Simulation summary

ωB97M-V//ωB97X-D3(BJ) run on gaseous RhS2, name: rhodium disulfide (remark: a ground state's spin is unsure; a species has a lower, rearranged form; spin-contaminated; lacks the spin-orbit correction) finished: contribution of sulfur 3p atomic orbitals to the molecular orbital that loses an electron on vertical ionization = 74 %, contribution of rhodium 4d atomic orbitals to the molecular orbital that loses an electron on vertical ionization = 22 %, root-mean-square (RMS) radius of the orbital from which the electron is removed in vertical ionization = 1.6 angstrom
ωB97M-V//ωB97X-D3(BJ) run on gaseous Si(SH)3, name: tris(sulfanyl)silicon finished: contribution of sulfur 3p atomic orbitals to the molecular orbital that loses an electron on vertical ionization = 44 %, contribution of silicon 3p atomic orbitals to the molecular orbital that loses an electron on vertical ionization = 34 %, contribution of silicon 3s atomic orbitals to the molecular orbital that loses an electron on vertical ionization = 18 %, proportion of the orbital vacated on vertical ionisation lying outside the occupied shells of the free atoms = 4 %, root-mean-square (RMS) radius of the orbital from which the electron is removed in vertical ionization = 2.1 angstrom
ωB97M-V//ωB97X-D3(BJ) run on gaseous WCl5(SMe), name: pentachloro(methanethiolato)tungsten finished: contribution of sulfur 3p atomic orbitals to the molecular orbital that loses an electron on vertical ionization = 61 %, contribution of chlorine 3p atomic orbitals to the molecular orbital that loses an electron on vertical ionization = 24 %, contribution of tungsten 5d atomic orbitals to the molecular orbital that loses an electron on vertical ionization = 9 %, root-mean-square (RMS) radius of the orbital from which the electron is removed in vertical ionization = 2.0 angstrom
ωB97M-V//ωB97X-D3(BJ) run on gaseous Ti(SMe)4, name: tetrakis(methanethiolato)titanium finished: contribution of sulfur 3p atomic orbitals to the molecular orbital that loses an electron on vertical ionization = 86 %, contribution of titanium 3d atomic orbitals to the molecular orbital that loses an electron on vertical ionization = 6 %, contribution of hydrogen 1s atomic orbitals to the molecular orbital that loses an electron on vertical ionization = 5 %, root-mean-square (RMS) radius of the orbital from which the electron is removed in vertical ionization = 2.1 angstrom